Q: What does r2SCAN+rVV10 give for substitutional Co on the Ni site (Co(Ni)) in rhombohedral NiCa4 in R-3m, no. 166 (substitution level 1/7)?
A: The substitution energy is 1.2 eV.

Task: estimate the HSE06 result for tetragonal MgSr2S2Br2 in I4/mmm, no. 139.
Answer: calculated band gap 3.5 eV

Q: What does EAM (force field) give for the (110) surface of orthorhombic CuAg9 in Pmmm, no. 47 (t_film = 4.6 Å)?
A: The surface energy is 0.9 J/m².

Q: What does LDA give for substitutional Nb on the Sc site (Nb(Sc)) in monoclinic InZr4Sc in C2/m, no. 12 (substitution level 1/6)?
A: The density of states within about 0.4 eV of the Fermi level is 1.204 states/eV per atom.

Task: estimate the r²SCAN result for the (110) surface of tetragonal CuAg4 in P4/mmm, no. 123 (t_film = 8.0 Å).
Answer: work function 4.3 eV

Task: estimate the HSE06 result for substitutional Ni on the Ta site (Ni(Ta)) (6-fold site) in ε-tantalum nitride in P-62m, no. 189 (substitution level 1/18).
Answer: density of states within about 0.4 eV of the Fermi level 0.120 states/eV per atom, spin polarisation near the Fermi level 12.64 %, net spin moment of the cell 1.032 μB and largest spin moment on one atom 1.229 μB

Q: What does PBEsol give for a (001) film of ZrO2 (about 8 Å thick)?
A: The ionization potential is 7.2 eV.

Q: What does SOGGA give for substitutional Bi on the Se site (Bi(Se)) (next to 1 Sn and 2 Zr) in monoclinic SnZrS2Se2 in C2/m, no. 12 (substitution level 1/8) (remark: doubtful: it includes the strain energy of another functional's geometry)?
A: The substitution energy is 0.6 eV.

Q: What does SOGGA11 give for trigonal Ru6NbTa2Ti3 in P-3m1, no. 164?
A: The density of states within about 0.4 eV of the Fermi level is 1.101 states/eV per atom.

Q: What does MACE-MPA-0 (machine-learned potential) give for rhombohedral AlPtSr2 in R3m, no. 160 (remark: without LO-TO splitting)?
A: The top optical phonon is 272 cm⁻¹.

Task: estimate the PBEsol+DMFT result for a sheet of monoclinic FeYF6 in C2/m, no. 12 (layer count 2).
Answer: largest lasting moment of a d shell in the paramagnet 4.802 μB and largest instantaneous moment of a d shell 4.820 μB

Q: What does r²SCAN give for orthorhombic ordered Sn0.25Si0.75 in Pmmn, no. 59?
A: The calculated smallest direct gap is 0.601 eV.

Task: estimate the PBEsol result for substitutional Nb on the Zn site (Nb(Zn)) in B4 zinc oxide (substitution level 1/18).
Answer: substitution energy 0.8 eV

Task: estimate the HSE06 result for a neutral Ca-on-Mg antisite (next to 2 Ca, 3 In and 5 Mg) in Ca3Mg7In4 in P-1 (28-atom cell, from the pure elements) (remark: doubtful: it includes the strain energy of another functional's geometry).
Answer: defect formation energy 0.4 eV

Task: estimate the optB88-vdW result for the (110) surface of tetragonal Ni4Cr in I4/m, no. 87 (t_film = 7.8 Å).
Answer: work function 4.2 eV

Q: What does HSE06 give for substitutional Cl on the O site (Cl(O)) (site 1 of 3) in orthorhombic La438 in Fmmm, no. 69 (substitution level 1/16) (remark: doubtful: it includes the strain energy of another functional's geometry)?
A: The substitution energy is -0.8 eV.

Task: estimate the PBEsol result for hexagonal ZnMn4N3 in P6_3/mmc, no. 194.
Answer: energy of formation -0.3 eV per atom

Q: What does PBEsol give for a neutral vacant Sc site (Vac(Sc)) in cubic Rh4ScMg in F-43m, no. 216 (24 atoms/cell)?
A: The density of states within about 0.4 eV of the Fermi level is 0.970 states/eV per atom.

Task: estimate the vdW-DF-C09 result for the (100) surface of monoclinic NbHfLaN3 in P2_1/m, no. 11 (t_film = 16.7 Å) (remark: doubtful: it includes the strain energy of another functional's geometry).
Answer: surface energy 2.6 J/m²

Q: What does HSE06 give for monoclinic Zn7Ir5Sr in C2, no. 5?
A: The density of states within about 0.4 eV of the Fermi level is 0.362 states/eV per atom.

Task: estimate the r²SCAN result for hexagonal Ga6Au3Sr2 in P-62m, no. 189.
Answer: lattice constant a 7.873 Å, lattice constant c 4.374 Å, density 8.378 g/cm³, mean distance to the nearest neighbour 2.718 Å and shortest distance between two atoms 2.566 Å

Task: estimate the HSE06 result for a neutral Te-on-S antisite (next to 1 Nb and 2 Re) in NbReS2Te2 in Imm2 (36-atom cell, from the pure elements) (remark: doubtful: it includes the strain energy of another functional's geometry).
Answer: defect formation energy 1.1 eV

Task: estimate the r2SCAN+rVV10 result for substitutional Pt on the Pd site (Pt(Pd)) (next to 4 Pd and 8 V) in tetragonal Pd3V2 in I4/mmm, no. 139 (substitution level 1/15).
Answer: density of states within about 0.4 eV of the Fermi level 0.912 states/eV per atom

Task: estimate the r²SCAN result for substitutional Ge on the Si site (Ge(Si)) in tetragonal Ag2BeSiS4 in I-4, no. 82 (substitution level 1/5).
Answer: lattice constant a 5.636 Å, lattice constant c 9.688 Å, mean distance from the doped site to its 4 nearest neighbours 2.229 Å and change in volume per atom 0.675 %